Computed values

compound & symmetry & theory & result \\
\hline
cubic YMgIr4 & F-43m & linear response in PBEsol & dimensionless e-ph coupling constant 1.40 \\
hexagonal RbAu3 & P6/mmm & r2SCAN & average volume per atom 30.1 Å³ per atom \\
rhombohedral Y2ON & R-3m & r2SCAN & relative spread of the superconducting gap Δk across the Fermi surface in r2SCAN 38 %; ξ_clean (r²SCAN) 828 nm; defect-free London length λL with the r2SCAN functional 40 nm; r2SCAN product λ⟨ω²⟩ of EPC constant and mean square phonon frequency 629 meV²; logarithmically averaged phonon energy ħω_log 33.8 meV \\
monoclinic RaBiO2Br & C2/m & DD-r2SCANH with spin-orbit coupling & lowest direct band-to-band transition energy minus band gap in DD-r2SCANH 0.15 eV \\